First-principles data

| crystal | system | method | remark | dissociation energy D_0 [eV] |
|---|---|---|---|---|
| formation of the I⁺ fragment ion from gaseous BF2I⁺ by neutral loss of BF2 | - | ωB97M-V//ωB97X-D3(BJ) | not checked against measurements | 3.74 |
| the gas-phase dissociation RhCl4⁺ → RhCl3 + Cl⁺ | - | ωB97M-V//ωB97X-D3(BJ) | not checked against measurements; a ground state's spin is unsure | 4.76 |
| gas-phase dissociation MeC≡CMe⁺ → CH3CC⁺ (rearranged) + CH3 | parent molecule: 2-butyne | ωB97M-V//ωB97X-D3(BJ) | not checked against measurements | 4.62 |
| the gas-phase dissociation TiF4(py)⁻ (in loosely held pieces) → TiF3(py) + F⁻ | py: pyridine | ωB97M-V//ωB97X-D3(BJ) | not checked against measurements | 3.19 |
| gas-phase dissociation SeI4⁻ (rearranged) → SeI3⁻ + I | - | ωB97M-V//ωB97X-D3(BJ) | not checked against measurements | 0.62 |
| SnH2Cl⁺ + Cl dissociation pathway of isolated SnH2Cl2⁺ | - | ωB97M-V//ωB97X-D3(BJ) | not checked against measurements | 1.05 |
| gas-phase dissociation Nb(NtBu)Br3⁺ → Nb(NtBu)Br2 + Br⁺ | - | ωB97M-V//ωB97X-D3(BJ) | not checked against measurements | 6.21 |
| loss of OH⁺ from gaseous InF2(OH)⁺ to leave neutral InF2 | - | ωB97M-V//ωB97X-D3(BJ) | not checked against measurements | 5.22 |
| the gas-phase dissociation W(NO)⁻ → W + NO⁻ | - | ωB97M-V//ωB97X-D3(BJ) | not checked against measurements; a ground state's spin is unsure; spin-contaminated | 4.36 |
| loss of CO⁺ from gaseous GaH3(CO)⁺ to leave neutral GaH3 | - | ωB97M-V//ωB97X-D3(BJ) | not checked against measurements | 4.66 |
| formation of the Br⁺ fragment ion from gaseous BCl2Br⁺ by neutral loss of BCl2 | - | ωB97M-V//ωB97X-D3(BJ) | not checked against measurements | 5.21 |
| gas-phase dissociation MgCl(OEt)⁻ → MgCl + OEt⁻ | - | ωB97M-V//ωB97X-D3(BJ) | not checked against measurements | 3.07 |
| formation of the H⁺ fragment ion from gaseous SbH2(NH2)⁺ by neutral loss of SbH(NH2) | - | ωB97M-V//ωB97X-D3(BJ) | not checked against measurements | 7.57 |
| the gas-phase dissociation SiCl(NH2)3⁻ (in loosely held pieces) → SiCl(NH2)2⁻ + NH2 | - | ωB97M-V//ωB97X-D3(BJ) | not checked against measurements; the ion is at best metastable | 2.22 |
| the gas-phase dissociation MoCpH(CO)⁻ → MoCpH⁻ + CO | - | ωB97M-V//ωB97X-D3(BJ) | not checked against measurements; a ground state's spin is unsure | 2.11 |
| the gas-phase dissociation SnF2Br2⁺ → SnF2Br + Br⁺ | - | ωB97M-V//ωB97X-D3(BJ) | not checked against measurements | 3.52 |
| gas-phase dissociation Sb(OMe)2⁻ → Sb(OMe) + OCH3⁻ | - | ωB97M-V//ωB97X-D3(BJ) | not checked against measurements | 2.57 |
| the gas-phase dissociation SeOF4⁺ → SeOF3⁺ + F | - | ωB97M-V//ωB97X-D3(BJ) | not checked against measurements | 1.15 |
| the gas-phase dissociation GaHBr⁻ → GaBr + H⁻ | - | ωB97M-V//ωB97X-D3(BJ) | not checked against measurements | 2.27 |
| gas-phase dissociation Zn(NEt2)2⁻ → Zn(NEt2)⁻ + NEt2 | - | ωB97M-V//ωB97X-D3(BJ) | not checked against measurements; the ion is at best metastable | 1.55 |
| gas-phase dissociation SiH2Et2⁺ → SiH2Et + C2H5⁺ | - | ωB97M-V//ωB97X-D3(BJ) | not checked against measurements | 2.41 |
| the gas-phase dissociation c-C4H6F2⁺ → C4H5F2⁺ (SMILES FC1(F)[CH]CC1) (rearranged) + H | parent molecule: 1,1-difluorocyclobutane | ωB97M-V//ωB97X-D3(BJ) | not checked against measurements | 1.23 |
| gas-phase reaction MoH6⁻ → MoH5⁻ + H | - | ωB97M-V//ωB97X-D3(BJ) | not checked against measurements | 2.48 |
| OCH2CF3 neutral loss (ZnCl(OCH2CF3)⁻ → ZnCl⁻, gas phase) | - | ωB97M-V//ωB97X-D3(BJ) | not checked against measurements | 2.66 |